| formula | symmetry | theory | lowest optical-branch frequency at the BZ center (negative for an imaginary mode) [cm⁻¹] |
|---|---|---|---|
| Nb$_2$ZrC$_2$ | Immm | PET-MAD-S 1.6 (machine-learned potential) | 168.3 |